{"compound": "CdHg2SeTe2", "space_group": "Cmc21", "system": "(100) surface, 13.5 Å film", "method": "GGA-PBEsol", "electron affinity [eV]": 4.49}
{"compound": "rhombohedral magnesium zirconate (MgZrO₃)", "space_group": "R3̄, No. 148", "system": "(0001) face, film thickness 9.4 Å", "method": "HSE06", "electron affinity [eV]": 0.90}
{"compound": "orthorhombic cesium sulfide (Cs₂S)", "space_group": "Pnma, No. 62", "system": "(001) face, film thickness 15.4 Å", "method": "GGA-PBEsol", "electron affinity [eV]": 1.00}
{"compound": "Ca2Ti3O8", "space_group": "C2/m", "system": "(110) surface, 5.2 Å film", "method": "HISS", "electron affinity [eV]": 2.93}
{"compound": "ScGaN2", "space_group": "Cm", "system": "(010) surface, 8.4 Å film", "method": "HSE06", "electron affinity [eV]": 2.08}
{"compound": "orthorhombic Sr₂PtH₆", "space_group": "Cmce, No. 64", "system": "(110) face, film thickness 10.3 Å", "method": "LAK", "electron affinity [eV]": 1.69}
{"compound": "LiCl2", "space_group": "P-1", "system": "(100) surface, 7.0 Å film", "method": "SG4", "electron affinity [eV]": 4.15}
{"compound": "orthorhombic HgGeSe", "space_group": "Pmn2₁, No. 31", "system": "(110) face, film thickness 9.9 Å", "method": "LDA", "electron affinity [eV]": 4.50}
{"compound": "laurionite-type SrHOI", "system": "(010) face, film thickness 10.5 Å", "method": "vdW-DF-cx", "electron affinity [eV]": 1.24}
{"compound": "tetragonal FrK₂NbO₄", "space_group": "I4̄2m, No. 121", "system": "(100) face, film thickness 16.2 Å", "method": "LDA", "electron affinity [eV]": 2.69}
{"compound": "orthorhombic Rb₂AgNbS₄", "space_group": "Fddd, No. 70", "system": "(010) face, film thickness 6.8 Å", "method": "r²SCAN", "electron affinity [eV]": 2.56}
{"compound": "orthorhombic PbCd₃Se₂Te₂", "space_group": "Amm2, No. 38", "system": "(010) face, film thickness 10.1 Å", "method": "GGA-PBEsol", "electron affinity [eV]": 3.69}
{"compound": "orthorhombic Sn₄OF₆", "space_group": "P2₁2₁2₁, No. 19", "system": "(010) face, film thickness 10.7 Å", "method": "HSE06", "electron affinity [eV]": 1.98}
{"compound": "monoclinic CaPb₂O₂Cl₂", "space_group": "C2/m, No. 12", "system": "freestanding sheet, 2L", "method": "HSE06", "electron affinity [eV]": 2.93}
{"compound": "Si", "space_group": "P21/m", "system": "(010) surface, 9.6 Å film, hydrogen-capped", "method": "r²SCAN", "remark": "doubtful: the cell isn't fully relaxed", "electron affinity [eV]": 3.19}
{"compound": "rhombohedral copper indium sulfide (CuInS₂)", "space_group": "R3m, No. 160", "system": "(112̄0) face, film thickness 7.8 Å", "method": "r2SCAN+D4", "electron affinity [eV]": 4.36, "experiment": "CuInS2 (chalcopyrite, I-42d): electron affinity 4.04 eV"}